Simulation summary

a free-standing (011) film of 4 cation layers cut from polar orthorhombic (Pca21) HfO2, polar axis c, with 3 H2O taken up on each face and 1 × (H⁺ taken off on the positive face and H⁺ added on the negative face) per 37 Å² cell by PBEsol on r2SCAN+rVV10 geometries (remark: not checked against measurements) -> surface energy σ (mean of both faces, relative to the crystal and free H2O at 0 K) -0.3 J/m^2, relative energy ΔE taking the bulk m-phase (P21/c) and isolated H2O at 0 K as zero -88.3 meV per cation, ΔE_bulk of the parent phase relative to the m-phase (P21/c) 60.0 meV per cation, energy change per cell on H2O uptake, relative to the bare film (negative if favourable) -9.285 eV
a free-standing (111) film of 5 cation layers cut from monoclinic (P21/c) ZrO2, with 3 HCl taken up on each face per 49 Å² cell by one-shot HSE06 on r2SCAN+rVV10 orbitals and geometries (remark: not checked against measurements) -> surface energy σ (mean of both faces, relative to the crystal and free HCl at 0 K) 0.1 J/m^2, relative energy ΔE taking the bulk m-phase (P21/c) and isolated HCl at 0 K as zero 28.9 meV per cation, binding energy per adsorbed HCl relative to the pristine film (negative for favorable binding) -1.181 eV
T-phase (P42/nmc) Hf0.5Zr0.5O2 (110) film with 12 layers of metal ions and vacuum on both sides, 3.6 x 3.6 x 5.2 Å reference cell for hkl, interleaved Hf and Zr planes, uncovered surfaces by LDA on r2SCAN+rVV10 geometries (remark: not checked against measurements; it may have no barrier to the lower form; only metastable) -> surface energy σ (mean of both faces) 2.0 J/m^2, energy with respect to the bulk monoclinic (P21/c) phase 361.3 meV per cation, abs. face-to-face vacuum-level offset 0.18 eV